Computed values

We ran PET-OMat-S (machine-learned potential) on monoclinic Co6CuIr2Ru6 in Cm (remark: not the ground state) and found that its volume is 13 Å³/atom.
When tetragonal AgBiOS in P4/nmm is calculated with rev-vdW-DF2, the volume is 18 Å³/atom.
When orthorhombic SSeZn2 in Pmc21 is calculated with DFT-r2SCAN, the volume is 21 Å³/atom.
When Ga3AlAs4 in Fmm2 is calculated with DFT-HSE06, the volume is 23 Å³/atom.